Q: What does r2SCAN give for AsMnO4 [P2_1/c]?
A: The modulus of rigidity (G) is 46 GPa and the Young's modulus is 115 GPa.

Q: What does optB86b-vdW give for beta-GaS?
A: The volumetric mass density is 3.86 g/cc and the decomposition energy (negative if stable) is -89 meV/atom.
When it is measured, the density is 3.86 g/cm³ (hexagonal (lamellar)).